DFT results

* an antiparallel bilayer of MoSe2 on WSe2 in AbA CbC stacking, sites lettered from the bottom, anions in capitals, strained to a common lattice, doped by two symmetric gates, carriers at 300 K, atoms held fixed: rev-vdW-DF2 with spin-orbit coupling (remark: not checked against measurements; rough if the carriers fill a light pocket) Fermi-level offset EF − Ev at a p-type sheet carrier concentration of 3×10¹³ cm⁻² -110 meV, Fermi-level offset EF − Ev at a p-type sheet carrier concentration of 1×10¹³ cm⁻² -52 meV, Fermi-level offset EF − Ev at a p-type sheet carrier concentration of 0.3×10¹³ cm⁻² -1 meV, μ − E_CBM at an areal electron density of 0.3×10¹³ cm⁻² -61 meV, μ − E_CBM at an areal electron density of 1×10¹³ cm⁻² -26 meV, μ − E_CBM at an areal electron density of 3×10¹³ cm⁻² 12 meV
* gas-phase EI fragmentation pathway POCl3 + e⁻ → PCl3 + O⁺ + 2e⁻: ωB97M-V//ωB97X-D3(BJ) (remark: not checked against measurements) reaction threshold energy from thermochemistry at 0 K 18.96 eV